Computed values

We ran r²SCAN+U on Ba2Fe3O8 (space group P-1, No. 2) and found that its second-order elastic constant C45 is -9.0 GPa, its second-order elastic constant C46 is -2.7 GPa and its second-order elastic constant C56 is 4.0 GPa.

When CaLaAgZn (space group F-43m, No. 216) is calculated with r²SCAN, the real dielectric function ε_1(633 nm) is -3.1 and the dielectric loss factor ε″ at 633 nm wavelength is 13.

When Sc6MnSb2 (space group P-62m, No. 189) is calculated with r²SCAN, the magnetization is 0.069 T and the spin polarization at E_F is 11 %.

We ran r²SCAN+rVV10 on Ba4SbBr3 (space group P2/c, No. 13) and found that its calculated band gap with SOC is 0.00 eV.

When Pd8Ga2S (space group C2/m, No. 12) is calculated with r²SCAN, the unscreened free-electron (Drude) plasma energy is 3.52 eV, the lowest unscreened intraband plasma energy over electric-field directions is 2.66 eV, the α_s (opaque sample) is 43 %, the luminous transmittance of a 10 nm thick film is 25 %, the energy width ΔE of the hyperbolic window is 0.00 eV and the interband ε_2 averaged over 800–2500 nm is 35.

When Sr6Au(CN2)2N3 (space group P2_12_12, No. 18) is calculated with r²SCAN, the ΔE_hull is 0.0 meV per atom, the atomisation energy per atom is 4.81 eV per atom, the mass per unit volume is 4.94 g/cm3 and the formation enthalpy with spin-orbit coupling is -0.874 eV per atom.

We ran r²SCAN+U on BaMn(SO4)2 (space group C2/m, No. 12) and found that its average atomic basin volume of barium from Bader analysis is 25.2 Å3, its average atomic basin volume of manganese from Bader analysis is 10.0 Å3, its average atomic basin volume of sulfur from Bader analysis is 3.5 Å3 and its average atomic basin volume of oxygen from Bader analysis is 16.1 Å3.

We ran r²SCAN on Zr3Mn2Fe (space group P4/mmm) and found that its real dielectric function ε_1(633 nm) is -0.74 and its dielectric loss factor ε″ at 633 nm wavelength is 13.